Q: What does LAK on r2SCAN geometries give for an In atom (with a share of the trapped electrons; neighbours O at 2.13, 2.15, 2.21, 2.40 and 2.43 Å; nearest metal In at 2.84 Å; 3.62 Å from the defect) at interstitial H (charge -1; as a hydroxyl; nearest metals Zn at 2.4 Å, Zn at 2.5 Å, In at 2.6 Å, Zn at 3.0 Å and Ga at 3.4 Å) in amorphous InGaZnO4 (remark: such values missed their lab check, which had only other elements; a learned potential made the glass; metals trap two of the electrons, and in HSE06 such forms are almost never as stable as charge +1)?
A: The C_Q (e²qQ/h) of ¹¹⁵In is 194 MHz and the quadrupole asymmetry parameter η is 0.44.